DFT results

Formula & System & Theory & Remark & Fermi level, counted upwards from the conduction band minimum, at which the ion takes two electrons and parts into a neutral O vacancy and a distant ion (charge +1) [eV] \\
\hline
Cl_O defect in melt-quenched amorphous InGaZnO$_{4}$ (quench rate: 270 K/ps) & average over sites & HSE06 (relaxed in HSE06) & a learned potential made the glass; not checked against measurements & 0.38 \\
fluorine substituting for oxygen in amorphous Ga$_{2}$O$_{3}$ & at an O site with original Ga–O bond lengths of 1.83, 1.93 and 1.95 Å & r2SCAN & a learned potential made the glass; not checked against measurements; one site in one model & 0.55 \\
Cl on O's site in amorphous In-Ga-Zn oxide (In:Ga:Zn = 10:1:1) & at an O site originally bonded to Ga at 1.86 Å, In at 2.18 Å, In at 2.24 Å, In at 2.28 Å & HISS & a learned potential made the glass; not checked against measurements; one site in one model; includes a lasting rearrangement of the glass & 0.41 \\
substitutional Cl at the O site in a-InGaZnO with In:Ga:Zn = 3:1:1 & O site, d(O–In) = 2.10, 2.18, 2.23, 2.40 Å in the pristine structure & HISS & a learned potential made the glass; not checked against measurements; one site in one model; includes a lasting rearrangement of the glass & 1.17 \\